Computed values

r²SCAN+SOC gives an AuCa6Sb2(10-10) slab (space group #189) (d_slab = 14.2 Å) an electron work function of 2.68 eV.

HSE06 gives a neutral La interstitial in BaLaTe2 (space group #194) (32 atoms/cell) an average DOS within approximately ±0.4 eV of the Fermi level of 0.443 states/eV per atom.

HSE06 gives the (110) surface of CoPdNi2 (space group P4/mmm) (7.3 Å film) (remark: doubtful: the run may have ended in a false, metastable or unconverged electronic or spin state) an average DOS within approximately ±0.2 eV of the Fermi level of 0.230 states/eV per atom, a spin polarization near the Fermi level of -10.85 % and a largest local spin magnetic moment μ_spin of 2.281 μB.

optB88-vdW gives an InIr4Sc5(110) slab (space group #123) (d_slab = 8.8 Å) an electron work function of 3.52 eV.

r2SCAN predicts that a Fe2GeMn(110) slab (space group #225) (d_slab = 7.9 Å) (remark: doubtful) has an electron work function of 4.53 eV.

SCAN gives Rh4ScTe4Y3 (space group #215) (remark: doubtful: it includes the strain energy of another functional's geometry) a ΔE_f of -1.26 eV/atom.

PBEsol predicts that an Al2GaRhSc3Sn2(010) slab (space group #38) (d_slab = 12.0 Å) has an electron work function of 3.76 eV.

PET-OMat-S (machine-learned potential) gives Co2RuSc3Sn3 (space group #189) a VRH shear modulus G of 56.02 GPa, a Young's modulus (Voigt–Reuss–Hill average) of 144.4 GPa, a stiffness matrix element C11 of 196.9 GPa, a stiffness matrix element C12 of 95.31 GPa, a stiffness matrix element C13 of 81.63 GPa and a stiffness matrix element C33 of 136.2 GPa.